Within SG4, Hf₂ZrRh (space group P4/mmm, #123) (-0.8% uniaxial deformation along [110]) (remark: without LO-TO splitting) is found to have a highest zone-center phonon of 188 cm⁻¹.

Ga₂B₂As₃Sb (space group R3m, #160) was studied in r²SCAN (remark: without LO-TO splitting), where its highest zone-center phonon equals 654 cm⁻¹.